Computed values

CuMg7O8 (space group P4/mmm), (001) surface, ending in Mg2O2 over Mg2O2 and Mg2O2
functional: r2SCAN meta-GGA
workfunction: 3.30 eV

Ga2InSb3 (space group Cc, monoclinic), self-localized electron
functional: r2SCAN+rVV10
remark: no self-trapped carrier was found
E_trap: 0.00 eV

B-niobium pentoxide, Nb self-interstitial (Nb_i)
functional: HSE06 hybrid DFT
remark: further charges may be stable
E(+2/+1) - E_VBM: 3.41 eV
E_CBM - E(+2/+1): 0.69 eV

tetragonal copper manganese arsenide (space group P4/nmm, tetragonal), (111)-oriented surface, top layer As, then Mn
functional: r2SCAN meta-GGA
perpendicular relaxation of the outermost arsenic atoms away from the slab's central plane: 0.01 angstrom

zinc phosphorus triselenide (space group R-3, rhombohedral)
functional: r2SCAN+rVV10
vertical distance between the top and bottom atoms of a layer: 3.35 angstrom
lattice strain on going from bulk to free-standing monolayer: 0.0 %
interlayer distance in the bulk crystal: 6.67 angstrom
d_min (interlayer, atom to atom): 3.92 angstrom

Hf3ScS6 (space group C2/m, monoclinic), (10-1)-oriented surface, top layer Hf3ScS6, then Hf3ScS6
functional: r2SCAN meta-GGA
workfunction: 3.90 eV

Al2Cu2Se3S (space group C2, monoclinic), (110)-oriented surface, top layer Se, then Al and Se, from the bulk band edges
functional: HSE06 hybrid DFT
conduction band minimum below the vacuum level: 3.75 eV

uranyl chloride (space group Pnma, orthorhombic), interstitial H atom (H_i), in equilibrium with the competing phases the host would decompose into
functional: r2SCAN with HSE06 band edges
defect formation energy ΔHD,q (q = +1, EF = EV): -1.46 eV
defect formation energy ΔHD,q (q = 0, EF = EV): 0.17 eV

BaSr4Au2O8 (space group I4/mmm), N on O's site
functional: r2SCAN with HSE06 band edges
E(+1/0) - E_VBM: 1.20 eV
E_CBM - E(+1/0): 1.82 eV
E(0/-1) - E_VBM: 2.25 eV
E_CBM - E(0/-1): 0.77 eV

GaZnON (space group Pca2_1, orthorhombic), (100)-oriented surface, top layer GaZnON, then GaZnON
functional: r2SCAN meta-GGA
perpendicular relaxation of the outermost oxygen atoms away from the slab's central plane: -0.09 angstrom
perpendicular relaxation of the outermost zinc atoms away from the slab's central plane: -0.30 angstrom
perpendicular relaxation of the outermost gallium atoms away from the slab's central plane: -0.30 angstrom
perpendicular relaxation of the outermost nitrogen atoms away from the slab's central plane: 0.03 angstrom

scheelite-type BiLiF4, (001)-oriented surface, top layer 2 F, then LiBi, from the bulk band edges
functional: HSE06 hybrid DFT
ionization potential (IP): 9.01 eV

Ca5Si2N6 (space group C2/m, monoclinic), N self-interstitial (N_i), at the defect's most favorable μ limit
functional: r2SCAN with HSE06 band edges
remark: further charges may be stable
defect formation enthalpy with the Fermi energy at midgap: 2.49 eV